First-principles data

According to DFT (PBEsol), an ordered alloy with Sc substituting for 1 of 2 Al atoms in AlN (P6_3mc) (WZ, AlScN2 cell, P3m1, net charge 0, full Sc (0001) planes, pure shear on the (10-10)[-12-10] slip system, other σ_ij relaxed) (remark: not checked against measurements; earlier instabilities weren't tested) has an ideal shear strength τ_max (first peak of true stress vs. strain) of 6.73 GPa, an engineering shear strain γ at the ideal shear strength of 14 % and a relative change in ideal shear strength τ_max vs. the pure host of -59.9 %.
At the DFT (r2SCAN) level, an ordered alloy with In substituting for 1 of 16 Si atoms in Si (Fd-3m) (neutral Si15In supercell, space group F-43m, (111)[11-2] shear, all other stress components relaxed) (remark: not checked against measurements; earlier instabilities weren't tested) shows an ideal shear strength τ_max (first peak of true stress vs. strain) of 7.52 GPa, an engineering shear strain γ at the ideal shear strength of 31.5 % and a relative change in ideal shear strength τ_max vs. the pure host of -20.4 %.